Calculated properties

Task: estimate the r2SCAN result for CoPd3 (P4/mmm) (remark: doubtful).
Answer: average electron speed at the Fermi level 3.935 10⁵ m/s

Q: What does r2SCAN give for IrGe2 (Fm-3m) (remark: doubtful)?
A: The average electron speed at the Fermi level is 7.455 10⁵ m/s.

Task: estimate the LDA result for CsCl-type RhMg.
Answer: average electron speed at the Fermi level 5.601 10⁵ m/s

Task: estimate the HSE12 result for SrMgAuGa (No. 160) (remark: doubtful).
Answer: average electron speed at the Fermi level 6.287 10⁵ m/s

Q: What does PBEsol give for AuCd (No. 166) (remark: doubtful)?
A: The average electron speed at the Fermi level is 11.82 10⁵ m/s.

Q: What does r2SCAN+SOC give for TaNbPd<sub>2</sub> (No. 123) (remark: doubtful)?
A: The average electron speed at the Fermi level is 4.772 10⁵ m/s.

Task: estimate the PBEsol+D3(BJ)-ATM result for ZnRh<sub>2</sub>In (No. 225) (with the lattice vectors of LiRh<sub>2</sub>In) (remark: doubtful).
Answer: average electron speed at the Fermi level 7.025 10⁵ m/s

Q: What does r2SCAN+SOC give for LaYCu2 (Fm-3m) (remark: doubtful)?
A: The average electron speed at the Fermi level is 4.083 10⁵ m/s.

Q: What does r2SCAN give for La<sub>3</sub>Sn (No. 221) (remark: doubtful)?
A: The average electron speed at the Fermi level is 3.411 10⁵ m/s.

Q: What does HISS give for Hf<sub>3</sub>Sn (No. 221)?
A: The average electron speed at the Fermi level is 3.950 10⁵ m/s.

Q: What does r2SCAN give for RhPtZnCd (No. 47) (remark: doubtful)?
A: The average electron speed at the Fermi level is 6.844 10⁵ m/s.

Task: estimate the LDA result for BaIrNiCu (R3m) (-0.8% biaxial strain in the (0001) plane) (remark: doubtful).
Answer: average electron speed at the Fermi level 2.498 10⁵ m/s

Q: What does MGGAC give for MoGeO2 (C2/m)?
A: The average electron speed at the Fermi level is 6.588 10⁵ m/s.

Task: estimate the LAK result for ZrIr<sub>2</sub>Li (No. 123) (remark: doubtful).
Answer: average electron speed at the Fermi level 4.511 10⁵ m/s

Task: estimate the r2SCAN result for ZnAgCu (No. 107) (remark: doubtful).
Answer: average electron speed at the Fermi level 12.56 10⁵ m/s

Task: estimate the PBEsol result for ScZrRuCu (F-43m) (on the lattice of ScZrRuIr) (remark: doubtful).
Answer: average electron speed at the Fermi level 4.091 10⁵ m/s

Q: What does HSE06 give for TaMoW2 (Fm-3m) (on the lattice of TaNbW2) (remark: doubtful)?
A: The average electron speed at the Fermi level is 9.048 10⁵ m/s.

Q: What does WC give for LaNi<sub>2</sub>Si (No. 166)?
A: The average electron speed at the Fermi level is 4.194 10⁵ m/s.

Task: estimate the r2SCAN+rVV10+SOC result for Zn<sub>3</sub>Cd (No. 221) (remark: doubtful).
Answer: average electron speed at the Fermi level 13.37 10⁵ m/s

Q: What does r2SCAN give for PtPd2Cd (P4/mmm) (remark: doubtful)?
A: The average electron speed at the Fermi level is 3.746 10⁵ m/s.

Q: What does HSE06 give for indium (In) (No. 63) (remark: doubtful)?
A: The average electron speed at the Fermi level is 15.39 10⁵ m/s.

Q: What does PBEsol give for Ti2MoNi (P4/mmm) (remark: doubtful)?
A: The average electron speed at the Fermi level is 2.769 10⁵ m/s.

Q: What does r2SCAN give for ScInCdAl (No. 47) (remark: doubtful)?
A: The average electron speed at the Fermi level is 7.801 10⁵ m/s.

Task: estimate the PBEsol result for Zr<sub>2</sub>CuSn (No. 123) (with the lattice vectors of Ti<sub>2</sub>CuSn) (remark: doubtful).
Answer: average electron speed at the Fermi level 3.428 10⁵ m/s

Task: estimate the r2SCAN+rVV10 result for Ag<sub>2</sub>CuZn (No. 99) (with the lattice vectors of Ir<sub>2</sub>CuZn) (remark: doubtful).
Answer: average electron speed at the Fermi level 11.13 10⁵ m/s

Task: estimate the vdW-DF3-opt1 result for Si3Sn (Pm-3m).
Answer: average electron speed at the Fermi level 10.04 10⁵ m/s

Task: estimate the HSEsol result for PdCd (No. 221) (remark: doubtful).
Answer: average electron speed at the Fermi level 9.076 10⁵ m/s

Q: What does r2SCAN give for alpha-Ta2C (P-3m1) (+1.6% biaxial strain in the (11-20) plane) (remark: doubtful)?
A: The average electron speed at the Fermi level is 4.338 10⁵ m/s.

Q: What does TM give for CuAg<sub>2</sub>Sn (No. 139) (remark: doubtful)?
A: The average electron speed at the Fermi level is 10.18 10⁵ m/s.

Q: What does r2SCAN give for AgSc<sub>2</sub>In (No. 123) (remark: doubtful)?
A: The average electron speed at the Fermi level is 3.082 10⁵ m/s.

Q: What does HSE06 give for zinc-blende copper(II) oxide (-2.4% strain applied along the [110] axis)?
A: The average electron speed at the Fermi level is 4.017 10⁵ m/s.

Q: What does PBEsol give for BeCu<sub>2</sub> (No. 139) (remark: doubtful)?
A: The average electron speed at the Fermi level is 9.841 10⁵ m/s.